Crystal	Space group	Theory	Calculated minimum vertical band gap [eV]
Ag2F6Pd	P-31m, #162	GW (G₀W₀@HSE06)	3.050
LiPN2	I-42d	HSE06	6.001
I6Pb2Zn	P-31m, #162	GW (G₀W₀@r²SCAN)	3.621
BiBr6CsPb	P312, #149	HISS	4.266